Computed values

We ran r²SCAN on r²SCAN+rVV10 geometries on a surface W atom (bonded to 10 W, and to N and F of the adsorbate; 0.1 Å above the adsorbate-free surface's top heavy atom; one of 2 alike) beside reacted NF3 (split into N (on W) and 3 × F (on W)) on pristine W(110) (coverage 0.88 per nm²) (remark: other products may be lower) and found that its initial-state Bader charge of W (no core hole) is 0.55 e, its W Bader charge (core-hole state, incl. hole charge) is 0.02 e and its range (max − min) of W 4f7/2 shifts over like atoms in the initial-state approximation is 0.08 eV.